Task: estimate the ωB97X-D3(BJ) result for gaseous IMe (name: 1,3-dimethylimidazol-2-ylidene).
Answer: sum of Hirshfeld atomic charges within each CH3 group 0.12 e, Hirshfeld charge q(N) per atom -0.06 e, sum of Hirshfeld atomic charges within each CH group 0.03 e and q_Hirshfeld of the C atom not bonded to H -0.18 e

Task: estimate the ωB97X-D3(BJ) result for gaseous Me2SO2 (name: dimethyl sulfone).
Answer: sum of Hirshfeld atomic charges within each CH3 group 0.09 e, Hirshfeld charge on S 0.47 e and Hirshfeld charge q(O) per atom -0.33 e

Q: What does ωB97X-D3(BJ) give for gaseous Htriaz (name: 1,3-diisopropyltriazene)?
A: The sum of Hirshfeld atomic charges within each CH3 group is 0.01 e, the algebraically smallest Hirshfeld charge of an individual CH moiety is 0.04 e, the highest q_Hirshfeld among the CH groups is 0.06 e, the lowest Hirshfeld charge on any N atom not bonded to H is -0.13 e, the maximum Hirshfeld charge q of an individual N atom lacking a bond to H is -0.06 e and the Hirshfeld partial charge on the NH unit is 0.03 e.

Q: What does ωB97X-D3(BJ) give for gaseous Hacac⁻ (doublet, anion of: acetylacetone (enol)) (remark: more diffuse functions might bind the anion more; the ion is at best metastable)?
A: The sum of Hirshfeld atomic charges within each CH3 group is -0.07 e, the lowest Hirshfeld charge on any C atom not bonded to H is -0.06 e, the maximum Hirshfeld charge q of an individual C atom lacking a bond to H is -0.05 e, the Hirshfeld partial charge on the OH unit is -0.16 e, the Hirshfeld partial charge on the CH unit is -0.18 e and the q_Hirshfeld of the O atom not bonded to H is -0.40 e.